{"formula": "Si(100) 2×1 with both atoms of every dimer bearing one F", "case": "etch step F2(g) → F (on a further Si and a further Si) + F (on its neighbour Si), with the surface's Si-Si parted (the first reaction of F2 near the Ge-Si dimer bond of (*Si)2(*SiF)GeF; Ge in place of the reacting Si atom), 1.18 nm² surface cell", "xc": "rev-vdW-DF2//r²SCAN+rVV10", "remark": "not checked against measurements", "E_ads before reaction (negative = bound) [eV]": -0.13, "reaction energy referenced to the separated reactants [eV]": -5.64}
{"formula": "N,N'-diisopropyl-N'',N''-dimethylguanidine adsorbed on bare Cu(111)", "case": "undissociated, 0.67 molecules/nm²", "xc": "rev-vdW-DF2", "d_min(N_ads-Cu_surf) [Å]": 2.02}
{"formula": "the aqueous equilibrium [Al(H2O)6]³⁺ + Cl⁻ ⇌ [AlCl(H2O)5]²⁺ + H2O", "xc": "ωB97M-V/SMD//B3LYP-D4 with no outer waters", "remark": "this method missed its lab check; the method's mean absolute error on like measurements is 8.1 log units", "log₁₀ K_bind (25 °C)": 7.0, "standard reaction free energy ΔG° at 25 °C [kJ/mol]": -39.9}
{"formula": "amorphous In-Zn oxide (In:Zn = 1:3)", "case": "Zn atom (neighbours O at 1.96, 1.98, 1.99 and 2.05 Å; nearest metal Zn at 2.86 Å; 3.84 Å from the defect) at interstitial H (charge 0; as H on metal; nearest metals Zn at 1.9 Å, Zn at 2.2 Å, Zn at 2.7 Å, Zn at 2.7 Å and Zn at 2.9 Å)", "xc": "r2SCAN", "remark": "a learned potential made the glass; the isotropic part lacks core polarization; this form is never the stable one in HSE06", "Fermi contact term a_iso for ⁶⁷Zn [MHz]": 0.3, "smallest-magnitude principal value of the ⁶⁷Zn hyperfine tensor [MHz]": -0.7, "intermediate-magnitude principal component of the zinc-67 hyperfine interaction [MHz]": -1.2, "principal value of A(⁶⁷Zn) with the largest magnitude [MHz]": 2.7}
{"formula": "gas-phase dissociation HfF4(AsH3)⁺ (in loosely held pieces) → HfF4 + AsH3⁺", "xc": "ωB97M-V//ωB97X-D3(BJ)", "remark": "not checked against measurements", "ΔE_diss(0 K) [eV]": 0.41}
{"formula": "gas-phase fragmentation of Rh(NO) into atomic rhodium and NO", "xc": "CCSD(T)//ωB97X-D3(BJ)", "remark": "not checked against measurements; some of this molecule's thresholds have a large triples correction; a ground state's spin is unsure; an atom's spin-orbit lowering may be too small", "0 K bond dissociation energy [eV]": 2.79}
{"formula": "CH3CH* + O* -> CH3C* + OH* on Mo (110)", "xc": "rev-vdW-DF2", "remark": "not checked against measurements", "reaction energy for separately adsorbed reactants and products [eV]": 0.37}
{"formula": "gaseous AuMe3(PMe3)", "case": "name: trimethyl(trimethylphosphine)gold", "xc": "ωB97M-V//ωB97X-D3(BJ)", "C 2p contribution to the orbital from which the electron is removed in vertical ionisation [%]": 85, "C 2s contribution to the orbital from which the electron is removed in vertical ionisation [%]": 7, "share of the vertical-ionization hole orbital not accounted for by the isolated atoms' occupied shells [%]": 4, "rms radius of the orbital vacated by ionization without geometry relaxation [Å]": 2.2}
{"formula": "aqueous cleavage of the Si-H bond of Si(OSiH3)(SiH3)(OH)-H (a cluster model of silicon with oxygen) by HF2⁻", "case": "extra explicit waters: 3, etchant: 1 M, mechanism: associative", "xc": "ωB97M-V/C-PCM//B3LYP-D4", "remark": "this method missed its lab check; the change with temperature is unreliable", "log10 k (Eyring, per bond, k in s⁻¹, 80 °C, 1 M etchant)": 4.7}
{"formula": "3-layer MoSe2 slab with the stacking sequence AbA BcB AbA", "case": "anions in capital letters, lowest plane first, gate-doped equally from both sides, carrier distribution at 300 K, atoms not allowed to move, steps give the vacuum over the slab relative to that under it, both extrapolated to the plane equidistant from the topmost and bottommost atoms", "xc": "rev-vdW-DF2 with spin-orbit coupling", "remark": "the same calculation in r2SCAN+rVV10 missed its lab check", "step in electrostatic potential with 3×10¹³ excess electrons per cm² [mV]": 0.0}
{"formula": "indium zinc oxide (amorphous, 1 In per 5 Zn)", "case": "In atom (neighbours O at 2.07, 2.07, 2.15 and 2.19 Å; H at 2.00 Å; nearest metal Zn at 3.03 Å; 2.0 Å from the defect) at an O vacancy holding one H (charge 0; as H on metal; the missing O was bonded to 2 In and 1 Zn; nearest metals In at 2.3 Å, Zn at 2.5 Å, Zn at 2.6 Å, In at 2.7 Å and In at 2.8 Å)", "xc": "HSE06 on r²SCAN geometries", "remark": "not checked against measurements; a learned potential made the glass; the structure isn't a minimum in HSE06; this method's Ga and In couplings were 30 to 70% too small in two measured radicals; the isotropic part lacks core polarization; this form is never the stable one in HSE06", "isotropic hyperfine interaction with the indium-115 nucleus [MHz]": 41.0, "¹¹⁵In A-tensor principal value (smallest by absolute value) [MHz]": 35.1, "principal hyperfine parameter Aii of ¹¹⁵In (second largest in magnitude) [MHz]": 35.5, "¹¹⁵In A-tensor principal value (largest by absolute value) [MHz]": 52.6}
{"formula": "Σ21 (111) twist grain boundary in rock-salt MgO", "xc": "HSE06", "remark": "not checked against measurements", "W_sep [J/m^2]": 3.94}